At the optB88-vdW level, an In-for-Sn substitution (InSn) in stannite CZTSe (1-in-4 replacement) (remark: doubtful: it includes the strain energy of another functional's geometry) shows a substitutional energy of -0.46 eV. At the PBEsol+D3 level, a (11-20)-oriented surface of In2AlP2As in P3m1 (8.3 Å slab) (remark: doubtful: it includes the strain energy of another functional's geometry) shows a γ_surf of 0.87 J m-2.